When hole transport in ScNaGe2O6 (#15) is calculated with HSE06 with spin–orbit coupling, the thermoelectric power at 900 K and a carrier density of 1e+18 cm⁻³ is 840 μV K⁻¹, the thermoelectric power at 900 K and a carrier density of 1e+19 cm⁻³ is 641 μV K⁻¹, the thermoelectric power at 900 K and a carrier density of 1e+20 cm⁻³ is 443 μV K⁻¹ and the thermoelectric power at 900 K and a carrier density of 1e+21 cm⁻³ is 250 μV K⁻¹.
When mobile electrons in Cu3PSe3S (#8) is calculated with HSE06 with spin–orbit coupling, the thermoelectric power at 900 K and a carrier density of 1e+18 cm⁻³ is -599 μV K⁻¹, the thermoelectric power at 900 K and a carrier density of 1e+19 cm⁻³ is -414 μV K⁻¹, the thermoelectric power at 900 K and a carrier density of 1e+20 cm⁻³ is -234 μV K⁻¹ and the thermoelectric power at 900 K and a carrier density of 1e+21 cm⁻³ is -107 μV K⁻¹.
We ran HSE06 with spin–orbit coupling on hole transport in Zn2Cd2Te3Se (#5) and found that its thermoelectric power at 900 K and a carrier density of 1e+18 cm⁻³ is 622 μV K⁻¹, its thermoelectric power at 900 K and a carrier density of 1e+19 cm⁻³ is 425 μV K⁻¹, its thermoelectric power at 900 K and a carrier density of 1e+20 cm⁻³ is 237 μV K⁻¹ and its thermoelectric power at 900 K and a carrier density of 1e+21 cm⁻³ is 93 μV K⁻¹.
When mobile electrons in PdAg2O2 (#71) is calculated with r2SCAN with spin–orbit coupling (remark: The undoped crystal's own electrons and holes change the coefficient by 10 μV/K or more up to 10¹⁸ per cm³ at 300 K, up to 10¹⁹ at 600 K and up to 10²⁰ at 900 K, and the second set's often at heavier doping and lower temperature too. Those values hang on the gap, and on giving electrons and holes the same relaxation time. r2SCAN usually makes a gap too narrow. HSE06 gives these bands a gap of 1.10 eV), the thermoelectric power at 900 K and a carrier density of 1e+18 cm⁻³ is -68 μV K⁻¹, the thermoelectric power at 900 K and a carrier density of 1e+19 cm⁻³ is -88 μV K⁻¹, the thermoelectric power at 900 K and a carrier density of 1e+20 cm⁻³ is -190 μV K⁻¹ and the thermoelectric power at 900 K and a carrier density of 1e+21 cm⁻³ is -102 μV K⁻¹.
When hole transport in TbOCl (#129) is calculated with HSE06, the thermoelectric power at 900 K and a carrier density of 1e+18 cm⁻³ is 850 μV K⁻¹, the thermoelectric power at 900 K and a carrier density of 1e+19 cm⁻³ is 651 μV K⁻¹, the thermoelectric power at 900 K and a carrier density of 1e+20 cm⁻³ is 453 μV K⁻¹ and the thermoelectric power at 900 K and a carrier density of 1e+21 cm⁻³ is 260 μV K⁻¹.
We ran HSE06 with spin–orbit coupling on holes in MgMoTeO6 (P21212) and found that its thermoelectric power at 900 K and a carrier density of 1e+18 cm⁻³ is 849 μV K⁻¹, its thermoelectric power at 900 K and a carrier density of 1e+19 cm⁻³ is 651 μV K⁻¹, its thermoelectric power at 900 K and a carrier density of 1e+20 cm⁻³ is 452 μV K⁻¹ and its thermoelectric power at 900 K and a carrier density of 1e+21 cm⁻³ is 252 μV K⁻¹.
When hole transport in HoRbSe2 (#166) is calculated with HSE06, the thermoelectric power at 900 K and a carrier density of 1e+18 cm⁻³ is 678 μV K⁻¹, the thermoelectric power at 900 K and a carrier density of 1e+19 cm⁻³ is 480 μV K⁻¹, the thermoelectric power at 900 K and a carrier density of 1e+20 cm⁻³ is 285 μV K⁻¹ and the thermoelectric power at 900 K and a carrier density of 1e+21 cm⁻³ is 114 μV K⁻¹.
When electrons in CaAg2SnS4 (I-42m) is calculated with HSE06 with spin–orbit coupling, the thermoelectric power at 900 K and a carrier density of 1e+18 cm⁻³ is -478 μV K⁻¹, the thermoelectric power at 900 K and a carrier density of 1e+19 cm⁻³ is -283 μV K⁻¹ and the thermoelectric power at 900 K and a carrier density of 1e+20 cm⁻³ is -117 μV K⁻¹.
When holes in BeZnSn2As4 (I-42m) is calculated with r2SCAN with spin–orbit coupling (remark: The undoped crystal's own electrons and holes change the coefficient by 10 μV/K or more up to 10¹⁸ per cm³ at 600 K and up to 10¹⁹ at 900 K, and the second set's often at heavier doping and lower temperature too. Those values, of which some even have their sign reversed, hang on the gap, and on giving electrons and holes the same relaxation time. r2SCAN usually makes a gap too narrow. HSE06 gives these bands a gap of 0.73 eV), the thermoelectric power at 900 K and a carrier density of 1e+18 cm⁻³ is -94 μV K⁻¹, the thermoelectric power at 900 K and a carrier density of 1e+19 cm⁻³ is 284 μV K⁻¹, the thermoelectric power at 900 K and a carrier density of 1e+20 cm⁻³ is 234 μV K⁻¹ and the thermoelectric power at 900 K and a carrier density of 1e+21 cm⁻³ is 106 μV K⁻¹.
When hole transport in IrYSi3 (#107) is calculated with r2SCAN with spin–orbit coupling (remark: The undoped crystal's own electrons and holes change the coefficient by 10 μV/K or more up to 10²¹ per cm³ at 300 K, up to 10²¹ at 600 K and up to 10²¹ at 900 K, and the second set's often at heavier doping and lower temperature too. Those values hang on the overlap, and on giving electrons and holes the same relaxation time. HSE06 gives these bands no gap), the thermoelectric power at 900 K and a carrier density of 1e+18 cm⁻³ is 4 μV K⁻¹, the thermoelectric power at 900 K and a carrier density of 1e+19 cm⁻³ is 4 μV K⁻¹, the thermoelectric power at 900 K and a carrier density of 1e+20 cm⁻³ is 4 μV K⁻¹ and the thermoelectric power at 900 K and a carrier density of 1e+21 cm⁻³ is 5 μV K⁻¹.
When mobile electrons in Sr2C3 (#43) is calculated with HSE06 with spin–orbit coupling, the thermoelectric power at 900 K and a carrier density of 1e+18 cm⁻³ is -751 μV K⁻¹, the thermoelectric power at 900 K and a carrier density of 1e+19 cm⁻³ is -553 μV K⁻¹, the thermoelectric power at 900 K and a carrier density of 1e+20 cm⁻³ is -355 μV K⁻¹ and the thermoelectric power at 900 K and a carrier density of 1e+21 cm⁻³ is -159 μV K⁻¹.
We ran HSE06 with spin–orbit coupling on mobile electrons in BiTeSe (#12) and found that its thermoelectric power at 900 K and a carrier density of 1e+18 cm⁻³ is 55 μV K⁻¹, its thermoelectric power at 900 K and a carrier density of 1e+19 cm⁻³ is -98 μV K⁻¹, its thermoelectric power at 900 K and a carrier density of 1e+20 cm⁻³ is -241 μV K⁻¹ and its thermoelectric power at 900 K and a carrier density of 1e+21 cm⁻³ is -137 μV K⁻¹.
When mobile electrons in HoSe2 (#129) is calculated with r2SCAN with spin–orbit coupling (remark: The undoped crystal's own electrons and holes change the coefficient by 10 μV/K or more up to 10²¹ per cm³ at 300 K, up to 10²¹ at 600 K and up to 10²¹ at 900 K, and the second set's often at heavier doping and lower temperature too. Those values, of which some even have their sign reversed, hang on the overlap, and on giving electrons and holes the same relaxation time. r2SCAN can close a real gap), the thermoelectric power at 900 K and a carrier density of 1e+18 cm⁻³ is 1 μV K⁻¹, the thermoelectric power at 900 K and a carrier density of 1e+19 cm⁻³ is 1 μV K⁻¹, the thermoelectric power at 900 K and a carrier density of 1e+20 cm⁻³ is 2 μV K⁻¹ and the thermoelectric power at 900 K and a carrier density of 1e+21 cm⁻³ is 3 μV K⁻¹.
When hole transport in LaAsP4 (#11) is calculated with r2SCAN with spin–orbit coupling (remark: The undoped crystal's own electrons and holes change the coefficient by 10 μV/K or more up to 10¹⁸ per cm³ at 300 K, up to 10¹⁹ at 600 K and up to 10²⁰ at 900 K, and the second set's often at heavier doping and lower temperature too. Those values, of which some even have their sign reversed, hang on the gap, and on giving electrons and holes the same relaxation time. r2SCAN usually makes a gap too narrow. HSE06 gives these bands a gap of 0.63 eV), the thermoelectric power at 900 K and a carrier density of 1e+18 cm⁻³ is -85 μV K⁻¹, the thermoelectric power at 900 K and a carrier density of 1e+19 cm⁻³ is -40 μV K⁻¹, the thermoelectric power at 900 K and a carrier density of 1e+20 cm⁻³ is 231 μV K⁻¹ and the thermoelectric power at 900 K and a carrier density of 1e+21 cm⁻³ is 136 μV K⁻¹.
We ran HSE06 with spin–orbit coupling on mobile electrons in SnCdAsP (#24) and found that its thermoelectric power at 900 K and a carrier density of 1e+18 cm⁻³ is -291 μV K⁻¹ and its thermoelectric power at 900 K and a carrier density of 1e+19 cm⁻³ is -132 μV K⁻¹.
When mobile electrons in VBiBaO5 (#2) is calculated with r2SCAN with spin–orbit coupling, the thermoelectric power at 900 K and a carrier density of 1e+18 cm⁻³ is -770 μV K⁻¹, the thermoelectric power at 900 K and a carrier density of 1e+19 cm⁻³ is -572 μV K⁻¹, the thermoelectric power at 900 K and a carrier density of 1e+20 cm⁻³ is -373 μV K⁻¹ and the thermoelectric power at 900 K and a carrier density of 1e+21 cm⁻³ is -172 μV K⁻¹.
We ran r2SCAN with spin–orbit coupling on mobile electrons in SrAsF7 (#2) and found that its thermoelectric power at 900 K and a carrier density of 1e+18 cm⁻³ is -638 μV K⁻¹, its thermoelectric power at 900 K and a carrier density of 1e+19 cm⁻³ is -440 μV K⁻¹, its thermoelectric power at 900 K and a carrier density of 1e+20 cm⁻³ is -246 μV K⁻¹ and its thermoelectric power at 900 K and a carrier density of 1e+21 cm⁻³ is -81 μV K⁻¹.
When holes in ZnSnSbAs (Cc) is calculated with r2SCAN with spin–orbit coupling (remark: The undoped crystal's own electrons and holes change the coefficient by 10 μV/K or more up to 10¹⁸ per cm³ at 300 K, up to 10¹⁹ at 600 K and up to 10¹⁹ at 900 K, and the second set's often at heavier doping and lower temperature too. Those values, of which some even have their sign reversed, hang on the gap, and on giving electrons and holes the same relaxation time. r2SCAN usually makes a gap too narrow. HSE06 gives these bands a gap of 0.45 eV), the thermoelectric power at 900 K and a carrier density of 1e+18 cm⁻³ is -90 μV K⁻¹, the thermoelectric power at 900 K and a carrier density of 1e+19 cm⁻³ is 116 μV K⁻¹, the thermoelectric power at 900 K and a carrier density of 1e+20 cm⁻³ is 189 μV K⁻¹ and the thermoelectric power at 900 K and a carrier density of 1e+21 cm⁻³ is 84 μV K⁻¹.
When hole transport in InCaF5 (#15) is calculated with r2SCAN with spin–orbit coupling (remark: The holes are so heavy that they may hop rather than move in bands, which the calculation assumes), the thermoelectric power at 900 K and a carrier density of 1e+18 cm⁻³ is 868 μV K⁻¹, the thermoelectric power at 900 K and a carrier density of 1e+19 cm⁻³ is 670 μV K⁻¹, the thermoelectric power at 900 K and a carrier density of 1e+20 cm⁻³ is 472 μV K⁻¹ and the thermoelectric power at 900 K and a carrier density of 1e+21 cm⁻³ is 275 μV K⁻¹.
When electrons in Li4SrP2 (R-3m) is calculated with HSE06 with spin–orbit coupling, the thermoelectric power at 900 K and a carrier density of 1e+18 cm⁻³ is -670 μV K⁻¹, the thermoelectric power at 900 K and a carrier density of 1e+19 cm⁻³ is -472 μV K⁻¹, the thermoelectric power at 900 K and a carrier density of 1e+20 cm⁻³ is -278 μV K⁻¹ and the thermoelectric power at 900 K and a carrier density of 1e+21 cm⁻³ is -113 μV K⁻¹.
When mobile electrons in Ge2As2Se5 (#164) is calculated with HSE06 with spin–orbit coupling, the thermoelectric power at 900 K and a carrier density of 1e+18 cm⁻³ is -100 μV K⁻¹, the thermoelectric power at 900 K and a carrier density of 1e+19 cm⁻³ is -388 μV K⁻¹, the thermoelectric power at 900 K and a carrier density of 1e+20 cm⁻³ is -260 μV K⁻¹ and the thermoelectric power at 900 K and a carrier density of 1e+21 cm⁻³ is -128 μV K⁻¹.
When hole transport in Ca4GeSi (#166) is calculated with r2SCAN with spin–orbit coupling (remark: The undoped crystal's own electrons and holes change the coefficient by 10 μV/K or more up to 10¹⁹ per cm³ at 600 K and up to 10²⁰ at 900 K, and the second set's often at heavier doping and lower temperature too. Those values, of which some even have their sign reversed, hang on the gap, and on giving electrons and holes the same relaxation time. r2SCAN usually makes a gap too narrow. HSE06 gives these bands a gap of 0.99 eV), the thermoelectric power at 900 K and a carrier density of 1e+18 cm⁻³ is -338 μV K⁻¹, the thermoelectric power at 900 K and a carrier density of 1e+19 cm⁻³ is -133 μV K⁻¹, the thermoelectric power at 900 K and a carrier density of 1e+20 cm⁻³ is 475 μV K⁻¹ and the thermoelectric power at 900 K and a carrier density of 1e+21 cm⁻³ is 318 μV K⁻¹.
We ran r2SCAN with spin–orbit coupling on hole transport in Ba5TeSe4 (#71) and found that its thermoelectric power at 900 K and a carrier density of 1e+18 cm⁻³ is 699 μV K⁻¹, its thermoelectric power at 900 K and a carrier density of 1e+19 cm⁻³ is 501 μV K⁻¹, its thermoelectric power at 900 K and a carrier density of 1e+20 cm⁻³ is 306 μV K⁻¹ and its thermoelectric power at 900 K and a carrier density of 1e+21 cm⁻³ is 129 μV K⁻¹.
When hole transport in AuN2Te (#2) is calculated with r2SCAN with spin–orbit coupling (remark: The undoped crystal's own electrons and holes change the coefficient by 10 μV/K or more up to 10¹⁸ per cm³ at 600 K and up to 10¹⁹ at 900 K, and the second set's often at heavier doping and lower temperature too. Those values hang on the gap, and on giving electrons and holes the same relaxation time. r2SCAN usually makes a gap too narrow. HSE06 gives these bands a gap of 1.13 eV), the thermoelectric power at 900 K and a carrier density of 1e+18 cm⁻³ is 48 μV K⁻¹, the thermoelectric power at 900 K and a carrier density of 1e+19 cm⁻³ is 390 μV K⁻¹, the thermoelectric power at 900 K and a carrier density of 1e+20 cm⁻³ is 243 μV K⁻¹ and the thermoelectric power at 900 K and a carrier density of 1e+21 cm⁻³ is 75 μV K⁻¹.
We ran HSE06 with spin–orbit coupling on hole transport in ReTi2B2 (#127) and found that its thermoelectric power at 900 K and a carrier density of 1e+18 cm⁻³ is 16 μV K⁻¹, its thermoelectric power at 900 K and a carrier density of 1e+19 cm⁻³ is 16 μV K⁻¹, its thermoelectric power at 900 K and a carrier density of 1e+20 cm⁻³ is 16 μV K⁻¹ and its thermoelectric power at 900 K and a carrier density of 1e+21 cm⁻³ is 16 μV K⁻¹.
We ran r2SCAN with spin–orbit coupling on holes in BaTiTeO6 (P312) and found that its thermoelectric power at 900 K and a carrier density of 1e+18 cm⁻³ is 830 μV K⁻¹, its thermoelectric power at 900 K and a carrier density of 1e+19 cm⁻³ is 632 μV K⁻¹, its thermoelectric power at 900 K and a carrier density of 1e+20 cm⁻³ is 434 μV K⁻¹ and its thermoelectric power at 900 K and a carrier density of 1e+21 cm⁻³ is 237 μV K⁻¹.
When holes in Ca2NbN3 (C2/c) is calculated with r2SCAN with spin–orbit coupling, the thermoelectric power at 900 K and a carrier density of 1e+18 cm⁻³ is 611 μV K⁻¹, the thermoelectric power at 900 K and a carrier density of 1e+19 cm⁻³ is 414 μV K⁻¹, the thermoelectric power at 900 K and a carrier density of 1e+20 cm⁻³ is 224 μV K⁻¹ and the thermoelectric power at 900 K and a carrier density of 1e+21 cm⁻³ is 81 μV K⁻¹.
We ran r2SCAN with spin–orbit coupling on electrons in SrCrO4 (P21/c) (remark: The electrons are so heavy that they may hop rather than move in bands, which the calculation assumes) and found that its thermoelectric power at 900 K and a carrier density of 1e+18 cm⁻³ is -887 μV K⁻¹, its thermoelectric power at 900 K and a carrier density of 1e+19 cm⁻³ is -689 μV K⁻¹, its thermoelectric power at 900 K and a carrier density of 1e+20 cm⁻³ is -490 μV K⁻¹ and its thermoelectric power at 900 K and a carrier density of 1e+21 cm⁻³ is -291 μV K⁻¹.
We ran HSE06 with spin–orbit coupling on holes in InAlF4 (C2/c) and found that its thermoelectric power at 900 K and a carrier density of 1e+18 cm⁻³ is 680 μV K⁻¹, its thermoelectric power at 900 K and a carrier density of 1e+19 cm⁻³ is 482 μV K⁻¹, its thermoelectric power at 900 K and a carrier density of 1e+20 cm⁻³ is 284 μV K⁻¹ and its thermoelectric power at 900 K and a carrier density of 1e+21 cm⁻³ is 96 μV K⁻¹.
When mobile electrons in Ca3SiO (#74) is calculated with HSE06 with spin–orbit coupling, the thermoelectric power at 900 K and a carrier density of 1e+18 cm⁻³ is -159 μV K⁻¹, the thermoelectric power at 900 K and a carrier density of 1e+19 cm⁻³ is -314 μV K⁻¹ and the thermoelectric power at 900 K and a carrier density of 1e+20 cm⁻³ is -154 μV K⁻¹.
When mobile electrons in AlCsO2 (#227) is calculated with r2SCAN with spin–orbit coupling, the thermoelectric power at 900 K and a carrier density of 1e+18 cm⁻³ is -619 μV K⁻¹, the thermoelectric power at 900 K and a carrier density of 1e+19 cm⁻³ is -426 μV K⁻¹, the thermoelectric power at 900 K and a carrier density of 1e+20 cm⁻³ is -269 μV K⁻¹ and the thermoelectric power at 900 K and a carrier density of 1e+21 cm⁻³ is -173 μV K⁻¹.
When mobile electrons in wurtzite GaP (#186) is calculated with r2SCAN with spin–orbit coupling, the thermoelectric power at 900 K and a carrier density of 1e+18 cm⁻³ is -748 μV K⁻¹, the thermoelectric power at 900 K and a carrier density of 1e+19 cm⁻³ is -550 μV K⁻¹, the thermoelectric power at 900 K and a carrier density of 1e+20 cm⁻³ is -353 μV K⁻¹ and the thermoelectric power at 900 K and a carrier density of 1e+21 cm⁻³ is -162 μV K⁻¹.